First-principles data

InGaZnO₄ (R3m) doped with tin to 4.9×10²⁰ atoms/cm³ (4% of the zinc sites), Ga/Zn layer-ordered crystal, periodic neutral dopants, pristine r2SCAN cell, no SOC; TASK on r²SCAN geometries (remark: the same calculation in HSE06 missed its lab check); electron optical mass parallel to c for the rigid-band host at equal carrier concentration: 0.444 m0; free-carrier optical mass for light polarized perpendicular to c (rigid-band host, equal electron concentration): 0.415 m0
Sb-doped 4H-SiC (P6₃mc, 0.781% of C sites substituted, 3.8×10²⁰ cm⁻³), periodically repeated neutral dopants, h site coordinated by 4 Si, r2SCAN lattice constants of the pristine host, site symmetry 3m, no SOC; r2SCAN (remark: the same calculation in HSE06 missed its lab check; another form is close in energy, and other methods may prefer it); electron optical mass parallel to c for the rigid-band host at equal carrier concentration: 0.450 m0; free-carrier optical mass for light polarized perpendicular to c (rigid-band host, equal electron concentration): 0.389 m0
hydrogen-doped rutile GeO₂ (P42/mnm), 1.04% O-site substitution, 7.5×10²⁰ cm⁻³, periodic charge-neutral doping, pristine r2SCAN lattice constants, SOC not included; LAK on r²SCAN geometries (remark: the same calculation in HSE06 missed its lab check); electron optical mass parallel to c for the rigid-band host at equal carrier concentration: 0.360 m0; free-carrier optical mass for light polarized perpendicular to c (rigid-band host, equal electron concentration): 0.449 m0
yttrium-doped P6₃mc ZnO with 1.39% substitution on the zinc sublattice (5.9×10²⁰ dopant atoms/cm³), periodic charge-neutral doping, pristine r2SCAN lattice constants, SOC not included; r2SCAN (remark: the same calculation in HSE06 missed its lab check); electron optical mass parallel to c for the rigid-band host at equal carrier concentration: 0.385 m0; free-carrier optical mass for light polarized perpendicular to c (rigid-band host, equal electron concentration): 0.401 m0
Zn₂SnO₄ (P₄₁₂₂) doped to 3.1×10²¹ cm⁻³ with Ta on the Sn sublattice (25% of sites), periodic charge-neutral doping, pristine r2SCAN lattice constants, SOC not included; r2SCAN (remark: the same calculation in HSE06 missed its lab check); electron optical mass parallel to c for the rigid-band host at equal carrier concentration: 0.580 m0; free-carrier optical mass for light polarized perpendicular to c (rigid-band host, equal electron concentration): 0.596 m0
P-4m2 InAlP₂ doped with 3.4×10^20 cm^-3 Se on P sites (1.56% substitution), ordered alloy, periodically repeated neutral dopants, lattice constants fixed at the undoped r2SCAN values, no SOC; LAK on r²SCAN geometries (remark: the same calculation in HSE06 missed its lab check); electron optical mass parallel to c for the rigid-band host at equal carrier concentration: 0.331 m0; free-carrier optical mass for light polarized perpendicular to c (rigid-band host, equal electron concentration): 0.555 m0
molybdenum-doped Zn₂SnO₄ (P₄₁₂₂) with Mo substituting on 3.12% of Zn sites (7.7×10²⁰ cm⁻³), neutral dopant in a periodic supercell, site coordinated by 6 O, undoped r2SCAN lattice parameters, without SOC; r2SCAN (remark: the same calculation in HSE06 missed its lab check); electron optical mass parallel to c for the rigid-band host at equal carrier concentration: 0.403 m0; free-carrier optical mass for light polarized perpendicular to c (rigid-band host, equal electron concentration): 0.397 m0
InGaZnO₄ (space group R3m) doped with 3.1×10²¹ cm⁻³ Br on 6.25% of the O sites, Ga and Zn each in their own layers, supercell of neutral dopants, 3m dopant site with 1 Ga and 3 Zn nearest neighbors, lattice constants from undoped r2SCAN, SOC not included; r2SCAN (remark: the same calculation in HSE06 missed its lab check; the structure may be peculiar to so small a cell); electron optical mass parallel to c for the rigid-band host at equal carrier concentration: 1.01 m0; free-carrier optical mass for light polarized perpendicular to c (rigid-band host, equal electron concentration): 0.561 m0